Computed values

| Compound | Method | Mean electron mass [m_e] |
|---|---|---|
| monoclinic LiBO2 | PW91 | 0.62 |